Crystal	Symmetry	System	Functional	ΔE vs. the undeformed cell [meV per atom]	Mean in-plane normal stress in the tension-positive convention [GPa]
Ge3Si5	No. 156	-1% biaxial strain in the (0001) plane	PBE+rVV10L	2.814	-2.085
Ba2LaNbO6	C2/m	+1% biaxial strain in the (001) plane	PET-OMAD-S+D3(BJ) (machine-learned potential)	1.388	1.419
CaV2As2	No. 164	-0.75% biaxial strain in the (0001) plane	SevenNet-0 (machine-learned potential)	0.780	-0.869
ErHfC4	No. 47	+1.5% biaxial strain in the (010) plane, other dimensions held	PET-OMat-S (machine-learned potential)	7.295	7.250